Relaxed structures from a DFT study of the P vacancy at the In core of the perfect 60° dislocation in InP (F-43m)

They can include metastable forms and reference structures, such as a clean host or a free molecule. Learned potentials proposed many of the starting structures, and made any amorphous part.

The defect in the dipole's cell (In288P287, charge +1), relaxed in r2SCAN:
575
Lattice="19.6787 -20.5315 -0.9592 23.5939 20.5315 0.4259 0 0 16.707" pbc="T T T"
P 23.947 -3.84 -0.064
In 19.055 -2.977 -0.069
In 26.357 -2.982 -0.062
P 16.713 -3.884 0.037
P 21.718 -7.252 0.122
P 29.092 -7.186 0.134
In 24.123 -6.403 0.089
P 31.584 -3.569 0.077
P 21.499 -17.535 0.211
In 23.963 -16.658 0.203
P 24.132 -14.09 0.222
In 26.58 -13.258 0.228
P 26.642 -10.669 0.19
In 21.779 -9.813 0.198
In 29.077 -9.805 0.216
In 16.905 -6.424 0.206
In 31.518 -6.233 0.189
P 11.419 -0.626 0.235
In 16.788 -16.676 0.274
P 16.943 -14.125 0.336
In 19.342 -13.239 0.261
P 19.379 -10.683 0.26
In 14.607 -9.86 0.396
P 14.547 -7.328 0.407
In 34.203 -2.93 0.393
P 12.222 -10.738 0.532
In 12.062 -3.078 0.454
In 9.829 -6.608 0.641
P 42.119 -0.467 0.583
In 37.515 0.431 0.613
P 35.052 -0.46 0.681
P 7.412 -7.322 0.769
P 9.802 -4.122 0.802
P 37.973 2.959 0.778
In 33.05 4.007 0.808
In 5.353 -2.93 0.931
In 35.82 7.271 0.883
P 33.389 6.52 0.986
P 6.033 -0.446 1.139
In 1.305 0.464 1.105
In 28.656 7.356 1.15
In 31.02 10.699 1.106
In 8.568 0.386 1.162
P 9.21 2.9 1.192
P 28.628 9.875 1.215
In 31.559 1.105 1.301
In 11.796 3.604 1.277
In 26.481 3.891 1.339
P 11.774 6.252 1.255
P 26.317 6.428 1.318
In 14.189 7.203 1.321
P 14.21 9.821 1.256
P 21.488 9.81 1.346
In 16.645 10.667 1.326
In 23.884 10.692 1.313
P 23.952 13.247 1.348
P 16.724 13.253 1.324
In 26.345 14.151 1.299
P 16.866 2.954 1.443
P 19.121 6.387 1.385
In 21.522 7.25 1.375
In 19.171 14.087 1.367
P 19.396 16.652 1.431
P 26.541 16.699 1.394
In 21.855 17.543 1.438
P 14.926 -0.556 1.463
P 24.147 2.961 1.475
In 19.274 3.821 1.475
In 17.267 0.402 1.628
P 22.178 -0.46 1.721
P 29.448 -0.275 1.675
In 24.542 0.424 1.712
P 20.289 -3.848 2.039
In 22.671 -2.988 1.998
P 27.721 -3.745 2.061
In 15.504 -3.004 2.107
In 30.161 -2.812 2.091
P 25.395 -7.222 2.187
In 20.491 -6.399 2.203
In 27.819 -6.345 2.203
P 17.913 -17.572 2.349
In 20.34 -16.659 2.305
P 20.518 -14.1 2.343
In 22.938 -13.227 2.311
P 22.997 -10.658 2.287
P 30.277 -10.726 2.315
In 18.187 -9.82 2.35
In 25.42 -9.804 2.27
P 18.112 -7.274 2.293
P 32.731 -7.167 2.299
In 15.796 -13.229 2.429
P 15.801 -10.694 2.471
In 13.366 -6.475 2.508
In 35.202 -6.397 2.452
P 13.223 -3.956 2.519
P 35.383 -3.814 2.503
In 11.053 -9.901 2.637
In 37.902 -3.004 2.564
P 11.017 -7.397 2.711
P 38.551 -0.495 2.712
In 41.008 0.428 2.685
In 34.032 0.768 2.687
In 36.829 3.952 2.818
In 6.286 -6.434 2.876
In 8.773 -3.17 2.919
P 34.373 3.268 2.875
P 6.371 -3.902 3.002
P 36.993 6.463 2.958
In 32.297 7.388 3.104
P 2.436 -0.431 3.189
In 4.909 0.463 3.223
P 5.469 2.994 3.248
P 32.22 9.893 3.178
P 9.522 -0.729 3.283
In 7.984 3.796 3.276
P 8.101 6.381 3.28
P 29.88 6.61 3.252
In 10.568 7.182 3.33
In 13.005 10.737 3.329
In 27.443 10.73 3.311
In 13.56 0.257 3.428
P 13.142 2.84 3.388
P 15.456 6.366 3.426
In 25.111 7.284 3.41
P 17.864 9.807 3.42
P 25.07 9.83 3.398
In 20.284 10.662 3.436
P 27.483 13.264 3.376
In 22.78 14.109 3.445
P 27.577 2.976 3.484
In 15.56 3.778 3.501
In 22.911 3.843 3.546
P 22.739 6.395 3.469
In 17.878 7.229 3.465
P 20.364 13.228 3.453
P 23.006 16.666 3.518
In 25.428 17.586 3.495
P 20.533 2.966 3.581
In 29.701 4.186 3.612
In 28.155 0.481 3.745
P 18.549 -0.458 3.759
P 25.812 -0.456 3.821
In 20.921 0.422 3.772
P 23.947 -3.842 4.11
In 19.057 -2.974 4.107
In 26.355 -2.982 4.115
P 16.715 -3.878 4.214
P 21.718 -7.254 4.296
P 29.092 -7.186 4.308
In 24.124 -6.405 4.263
P 31.57 -3.562 4.251
P 21.501 -17.537 4.385
In 16.74 -16.68 4.419
In 23.963 -16.658 4.378
P 24.132 -14.09 4.398
In 26.58 -13.258 4.403
In 19.333 -13.243 4.433
P 19.375 -10.686 4.433
P 26.642 -10.669 4.365
In 21.776 -9.816 4.372
In 29.077 -9.805 4.388
In 16.911 -6.415 4.382
In 31.516 -6.227 4.358
P 11.419 -0.628 4.412
P 16.931 -14.129 4.506
In 14.627 -9.839 4.574
P 14.554 -7.312 4.584
In 12.063 -3.08 4.63
In 34.173 -2.877 4.564
P 12.245 -10.699 4.713
In 9.831 -6.609 4.819
P 42.132 -0.473 4.761
P 34.869 -0.357 4.793
In 37.393 0.451 4.765
P 7.414 -7.325 4.944
P 37.902 2.975 4.891
P 9.803 -4.124 4.978
In 5.353 -2.931 5.11
In 33.461 4.097 5.105
In 35.863 7.321 5.072
P 33.441 6.593 5.193
P 6.03 -0.445 5.318
In 8.566 0.387 5.34
In 1.312 0.461 5.283
P 31.134 3.154 5.331
In 31.026 10.694 5.288
P 9.21 2.9 5.37
P 11.775 6.252 5.431
In 28.646 7.388 5.393
P 14.21 9.821 5.433
P 28.623 9.898 5.394
In 11.798 3.604 5.455
P 26.314 6.423 5.497
In 14.191 7.203 5.498
P 21.49 9.809 5.525
In 16.647 10.665 5.504
In 23.885 10.692 5.495
P 23.952 13.247 5.527
P 16.727 13.252 5.501
In 19.174 14.086 5.545
In 26.345 14.149 5.48
P 14.927 -0.554 5.641
P 16.868 2.954 5.621
In 26.408 3.881 5.604
P 19.122 6.386 5.564
In 21.523 7.248 5.559
P 19.398 16.649 5.608
P 26.541 16.697 5.573
In 21.857 17.538 5.614
P 24.088 2.946 5.664
In 19.276 3.821 5.654
In 17.268 0.402 5.806
P 22.175 -0.468 5.89
P 29.312 -0.444 5.899
In 24.541 0.413 5.872
P 20.287 -3.851 6.214
P 27.679 -3.813 6.24
In 22.669 -2.995 6.174
In 15.504 -3.002 6.284
In 30.121 -2.924 6.291
In 31.394 0.814 6.318
In 25.409 -9.824 6.446
P 25.373 -7.249 6.364
In 20.492 -6.402 6.379
In 27.795 -6.392 6.382
P 17.887 -17.566 6.497
In 20.322 -16.662 6.467
P 20.51 -14.105 6.516
In 22.931 -13.236 6.485
P 22.986 -10.67 6.462
P 30.276 -10.725 6.49
In 18.192 -9.82 6.527
P 18.113 -7.274 6.469
P 32.729 -7.161 6.471
In 15.806 -13.228 6.61
P 15.808 -10.693 6.649
In 35.198 -6.382 6.617
In 13.366 -6.471 6.687
P 13.223 -3.953 6.697
P 35.38 -3.794 6.654
In 37.899 -2.99 6.732
In 11.056 -9.896 6.82
P 38.519 -0.473 6.836
In 40.984 0.435 6.835
P 11.018 -7.392 6.89
In 34.055 0.696 7.01
In 36.944 3.929 7.043
In 6.289 -6.438 7.053
In 8.775 -3.172 7.095
P 37.012 6.452 7.14
P 6.373 -3.905 7.178
P 34.547 3.175 7.171
In 32.26 7.394 7.301
P 2.433 -0.433 7.371
In 4.906 0.463 7.402
P 5.466 2.993 7.425
In 29.913 4.06 7.432
P 29.872 6.565 7.445
P 32.223 9.9 7.362
P 9.523 -0.73 7.458
In 7.982 3.795 7.453
P 8.1 6.381 7.456
In 10.567 7.183 7.505
In 13.004 10.741 7.503
In 27.446 10.73 7.509
In 13.561 0.258 7.605
P 13.147 2.841 7.566
P 15.459 6.367 7.604
In 17.881 7.229 7.646
In 25.117 7.281 7.598
P 17.866 9.807 7.599
P 25.073 9.828 7.578
In 20.286 10.661 7.617
P 20.365 13.228 7.632
P 27.485 13.263 7.557
In 22.781 14.108 7.626
P 27.651 3.004 7.663
In 15.567 3.779 7.681
P 22.743 6.39 7.651
P 23.004 16.666 7.699
In 25.427 17.583 7.675
P 20.523 2.96 7.768
In 22.897 3.836 7.754
P 18.552 -0.459 7.935
In 20.927 0.417 7.948
In 28.054 0.481 7.943
P 25.747 -0.488 8.006
P 23.933 -3.856 8.289
In 19.056 -2.976 8.283
In 26.343 -3.006 8.294
In 24.116 -6.417 8.442
P 16.715 -3.879 8.39
P 31.575 -3.582 8.438
P 26.638 -10.676 8.542
P 21.711 -7.26 8.475
P 29.088 -7.199 8.487
In 31.515 -6.242 8.54
P 21.482 -17.533 8.555
In 16.8 -16.677 8.616
In 23.951 -16.661 8.552
P 24.126 -14.094 8.573
In 26.576 -13.264 8.579
In 19.342 -13.24 8.613
P 19.377 -10.685 8.612
In 21.777 -9.82 8.551
In 29.074 -9.815 8.567
In 16.912 -6.416 8.558
P 11.42 -0.625 8.589
P 16.945 -14.125 8.688
In 14.628 -9.84 8.75
In 34.198 -2.907 8.748
P 14.555 -7.313 8.761
In 12.064 -3.078 8.808
P 12.248 -10.705 8.89
P 42.099 -0.458 8.928
In 9.829 -6.608 8.997
P 35.016 -0.432 9.029
In 37.475 0.435 8.96
P 7.414 -7.326 9.124
P 37.995 2.955 9.112
P 9.804 -4.122 9.156
In 35.864 7.314 9.244
In 5.354 -2.932 9.284
In 33.448 4.08 9.291
P 33.446 6.58 9.363
P 6.033 -0.447 9.493
In 8.569 0.386 9.516
In 1.291 0.465 9.455
P 9.209 2.9 9.545
P 31.097 3.196 9.485
In 31.021 10.693 9.469
In 11.797 3.604 9.63
P 11.774 6.253 9.607
In 28.667 7.351 9.561
P 14.209 9.823 9.606
P 28.628 9.872 9.579
P 19.128 6.385 9.744
P 26.323 6.416 9.679
In 14.19 7.205 9.673
In 21.531 7.244 9.741
P 21.494 9.806 9.705
In 16.643 10.674 9.676
In 23.891 10.686 9.678
P 23.955 13.242 9.706
P 16.721 13.263 9.671
In 19.168 14.096 9.718
In 26.349 14.143 9.663
P 14.928 -0.553 9.817
P 16.877 2.956 9.805
P 24.126 2.953 9.849
In 19.288 3.82 9.849
In 26.463 3.874 9.761
P 19.388 16.663 9.781
P 26.543 16.693 9.751
In 21.849 17.548 9.789
In 17.27 0.403 9.982
P 22.167 -0.468 10.075
P 29.313 -0.438 10.054
In 24.529 0.417 10.069
In 31.421 0.827 10.317
P 20.284 -3.852 10.393
P 27.676 -3.818 10.418
In 22.665 -2.995 10.352
P 25.371 -7.252 10.542
In 15.506 -3.002 10.461
In 30.113 -2.916 10.459
P 22.986 -10.671 10.642
In 25.409 -9.827 10.624
P 18.111 -7.275 10.647
In 20.49 -6.402 10.557
In 27.793 -6.396 10.558
P 17.909 -17.569 10.705
In 20.336 -16.662 10.658
P 20.513 -14.104 10.698
In 22.933 -13.236 10.664
P 30.275 -10.731 10.669
In 18.192 -9.821 10.705
P 32.729 -7.173 10.652
In 15.806 -13.23 10.788
P 15.809 -10.694 10.826
In 35.198 -6.395 10.802
In 13.367 -6.472 10.864
P 13.225 -3.953 10.874
P 35.378 -3.811 10.853
In 37.897 -2.998 10.919
In 11.056 -9.899 10.994
In 40.994 0.433 11.037
P 11.02 -7.394 11.066
P 38.531 -0.484 11.06
In 34.03 0.675 11.134
In 6.285 -6.434 11.228
In 36.953 3.927 11.215
In 8.774 -3.171 11.273
P 34.566 3.149 11.339
P 37.012 6.45 11.315
P 6.371 -3.902 11.355
P 2.43 -0.428 11.536
In 32.273 7.38 11.476
P 32.226 9.89 11.536
P 9.523 -0.729 11.636
In 4.904 0.463 11.573
P 5.462 2.994 11.598
In 7.979 3.794 11.627
In 29.935 4.038 11.613
P 8.098 6.379 11.632
P 29.888 6.545 11.629
P 13.142 2.841 11.742
In 10.565 7.178 11.682
In 13.003 10.732 11.681
In 27.458 10.709 11.69
P 27.488 13.249 11.738
In 13.56 0.258 11.781
P 15.455 6.367 11.779
P 22.755 6.388 11.834
In 17.878 7.232 11.818
In 25.132 7.27 11.779
P 17.863 9.809 11.77
P 25.079 9.819 11.76
In 20.283 10.665 11.788
P 20.362 13.232 11.802
In 22.779 14.112 11.797
In 25.426 17.588 11.847
P 27.672 2.999 11.853
In 15.56 3.779 11.856
P 23.003 16.67 11.867
P 20.566 2.972 11.957
In 22.959 3.836 11.953
P 18.55 -0.455 12.114
In 20.922 0.424 12.128
In 28.097 0.484 12.121
P 25.776 -0.477 12.184
P 23.935 -3.852 12.466
In 19.058 -2.973 12.461
In 26.344 -2.998 12.469
In 24.117 -6.414 12.619
P 16.717 -3.878 12.568
P 31.562 -3.592 12.61
P 21.5 -17.535 12.74
In 23.963 -16.66 12.732
P 26.638 -10.676 12.72
In 21.775 -9.819 12.729
In 29.074 -9.816 12.745
P 21.711 -7.259 12.653
P 29.086 -7.201 12.664
In 16.912 -6.415 12.736
In 31.512 -6.248 12.717
In 16.783 -16.68 12.806
P 24.13 -14.093 12.752
In 26.578 -13.263 12.757
In 19.339 -13.242 12.792
P 19.375 -10.686 12.791
P 11.42 -0.626 12.767
P 16.939 -14.127 12.868
In 14.628 -9.842 12.925
P 14.555 -7.314 12.938
In 34.168 -2.919 12.933
In 12.064 -3.078 12.985
P 12.249 -10.708 13.064
P 42.131 -0.47 13.107
In 9.83 -6.609 13.172
P 34.922 -0.418 13.216
In 37.431 0.446 13.151
P 7.412 -7.322 13.297
P 9.804 -4.123 13.332
P 37.963 2.962 13.312
In 33.475 4.052 13.447
In 35.854 7.31 13.415
In 5.352 -2.93 13.462
P 33.444 6.563 13.546
In 1.312 0.464 13.632
In 31.017 10.699 13.632
P 6.028 -0.444 13.668
In 8.564 0.387 13.692
P 9.206 2.9 13.722
P 31.126 3.189 13.699
In 28.691 7.31 13.744
In 11.794 3.603 13.807
P 11.772 6.251 13.785
P 14.208 9.82 13.786
P 28.639 9.842 13.765
In 23.885 10.693 13.845
P 16.726 13.25 13.85
In 26.345 14.15 13.831
P 19.122 6.388 13.916
P 26.34 6.408 13.867
In 14.188 7.203 13.85
In 21.525 7.25 13.909
P 21.489 9.811 13.876
In 16.644 10.664 13.853
P 23.951 13.249 13.878
In 19.172 14.087 13.895
P 26.54 16.699 13.924
P 14.927 -0.554 13.995
P 16.87 2.955 13.975
In 19.278 3.822 14.009
In 26.602 3.875 14.004
P 19.397 16.651 13.958
In 21.857 17.541 13.966
P 24.225 2.978 14.056
P 22.175 -0.457 14.248
P 29.34 -0.431 14.241
In 17.269 0.403 14.16
In 24.536 0.432 14.231
In 22.672 -2.986 14.529
P 20.29 -3.846 14.57
P 27.682 -3.808 14.593
In 15.505 -3.002 14.638
In 30.121 -2.91 14.638
P 25.374 -7.246 14.719
In 20.492 -6.398 14.735
In 27.796 -6.388 14.734
In 31.382 0.894 14.695
In 20.34 -16.66 14.834
In 22.935 -13.234 14.841
P 22.988 -10.668 14.818
P 30.275 -10.727 14.848
In 25.411 -9.822 14.801
P 18.113 -7.274 14.825
P 32.729 -7.169 14.831
P 17.913 -17.57 14.882
P 20.516 -14.103 14.874
In 18.189 -9.82 14.884
In 15.801 -13.23 14.967
P 15.804 -10.695 15.005
In 13.368 -6.471 15.04
In 35.202 -6.403 14.975
P 35.39 -3.821 15.016
P 13.224 -3.953 15.051
In 37.907 -3.004 15.091
In 11.061 -9.895 15.166
P 11.02 -7.392 15.243
P 38.556 -0.493 15.208
In 41.013 0.432 15.198
In 6.286 -6.435 15.404
In 8.774 -3.171 15.448
In 34.122 0.7 15.384
In 36.925 3.934 15.422
P 6.371 -3.903 15.531
P 37.002 6.453 15.492
P 34.513 3.182 15.566
In 32.256 7.423 15.637
P 2.434 -0.429 15.721
P 32.225 9.92 15.705
P 9.521 -0.729 15.811
In 4.907 0.464 15.754
P 5.467 2.994 15.779
In 7.983 3.795 15.807
P 8.1 6.381 15.811
P 29.914 6.488 15.822
In 27.451 10.726 15.844
P 13.141 2.84 15.917
In 10.566 7.181 15.861
In 25.117 7.285 15.936
P 17.863 9.807 15.949
P 25.073 9.832 15.927
In 13.003 10.735 15.86
P 27.484 13.261 15.906
In 13.559 0.258 15.957
In 15.559 3.779 16.03
P 15.454 6.366 15.955
P 22.744 6.392 16
In 17.876 7.23 15.994
In 20.282 10.663 15.965
P 20.363 13.229 15.982
In 22.779 14.111 15.974
P 23.004 16.667 16.049
In 25.426 17.588 16.024
P 20.539 2.966 16.115
P 27.906 3.037 16.102
In 22.918 3.837 16.087
In 30.3 3.977 16.051
P 18.552 -0.459 16.291
In 20.925 0.422 16.304
In 28.074 0.478 16.301
P 25.76 -0.466 16.352
